{"compound": "Al3Zr", "space_group": "I4/mmm", "system": "Ti replacing Al (TiAl), the 4d Al site, D023 structure", "method": "r²SCAN + defect scattering theory", "remark": "not checked against measurements", "direction-averaged residual resistivity per atomic percent in the dilute limit [μΩ cm per at.%]": 39.0, "residual resistivity increase per at.% of defects along [100], dilute limit [μΩ cm per at.%]": 31.1, "c-axis residual resistivity per atomic percent in the dilute limit [μΩ cm per at.%]": 54.9}
{"compound": "InGaZnO4 in the amorphous phase", "system": "Ga atom (bonded to 4 O; 3.05 Å from the defect) at interstitial H (charge -1; as H on metal; nearest metals Ga at 1.8 Å, In at 2.0 Å, Ga at 2.9 Å, In at 2.9 Å and In at 3.0 Å)", "method": "HSE06 on r²SCAN geometries", "remark": "such values missed their lab check; a learned potential made the glass; usually not the lowest form at this charge", "⁷¹Ga quadrupole coupling constant (C_Q) [MHz]": 23.2}
{"compound": "OH-terminated α-cristobalite SiO2(101), 4.9 single SiOH/nm²", "system": "reaction O-MoCl3(OH)* + H2O → O-MoCl2(OH)2* + HCl (co-reactant's ligand exchange; following O-H* + MoCl5 → O-MoCl4* + HCl and then O-MoCl4* + H2O → O-MoCl3(OH)* + HCl; the grafted Mo is bonded to one O of the surface), 1.63 nm² cell", "method": "HSE06-D3(BJ)//r²SCAN+rVV10", "remark": "r2SCAN+rVV10 missed its lab check on barriers", "activation energy from the adsorbed state [eV]": 0.95, "ETS relative to separated reactants [eV]": -0.03, "ΔE‡_rev (adsorbed products) [eV]": 0.24, "effective energy barrier including the desorption step (largest climb from any state to any later state) [eV]": 1.26}
{"compound": "Si(NH2)3–NHCH3 + H3O⁺(aq) (Si–N acid hydrolysis, SiCN cluster model)", "system": "3 further explicit waters, etchant at 1 mol/L, an alternative to the lowest path found, associative path", "method": "LC-ωPBE-D3(BJ)/SMD//B3LYP-D4", "remark": "this method missed its lab check; ωB97M-V's Si-N barriers are far below those from measured etch rates", "Gibbs free energy barrier at 25 °C (largest rise from the reactants or any preceding minimum) [kJ/mol]": 38.4}
{"compound": "decomposition of adsorbed CHCCHC(C)CHC to adsorbed CCHC(C)CHC and adsorbed CH on the Ru(10-11) surface", "method": "harmonic transition-state theory on rev-vdW-DF2", "remark": "this method missed its lab check on barriers", "200 °C forward rate constant, log10(k/s⁻¹)": 6.3, "300 °C forward rate constant, log10(k/s⁻¹)": 7.5, "400 °C forward rate constant, log10(k/s⁻¹)": 8.3, "log10 of the reverse rate coefficient in s⁻¹ per surface site at 300 °C, for unit coverages of the reacting species": -1.5}
{"compound": "conversion of aqueous [GeCl3(OH)3]²⁻ to [GeCl4(OH)2]²⁻ and H2O by H⁺ and Cl⁻ ions", "method": "ωB97M-V/C-PCM//B3LYP-D4 with no outer waters and a literature proton hydration energy", "remark": "not checked against measurements, and ωB97M-V/SMD's mean absolute error on binding constants is 8.1 log units", "log Keq at 25 °C": 3.3}
{"compound": "cyclo[CH2CH2CHCHCH]* → CpH* + H* on Mo(321)", "method": "r²SCAN+rVV10//rev-vdW-DF2", "remark": "not checked against measurements", "energy of reaction with all species adsorbed separately [eV]": -0.54}
{"compound": "the gas-phase reaction SeH(OEt) → SeH(OH) + C2H4", "method": "ωB97M-V//PBE0-D3(BJ)", "remark": "not checked against measurements", "enthalpy of activation, ΔH‡, at T = 298 K for one step [kJ/mol]": 247.6, "one-step Gibbs energy of the transition state relative to the reactants at 298 K and 1 bar [kJ/mol]": 247, "one-step Gibbs energy of the transition state relative to the reactants at 500 K and 1 bar [kJ/mol]": 246, "one-step Gibbs energy of the transition state relative to the reactants at 700 K and 1 bar [kJ/mol]": 244}